{"formula": "bare, unpassivated (-111) surface of the monoclinic polymorph of HfO2", "case": "Cl atom (bonded to Hf of the surface) of reacted HCl (split into Cl (on Hf) and H (on O)), coverage 0.76 per nm²", "xc": "r2SCAN+rVV10", "remark": "other products may be lower", "Cl(adsorbate)-Hf(surface) bond distance [Å]": 2.54, "height above the topmost non-hydrogen atom of the adsorbate-free surface [Å]": 1.0}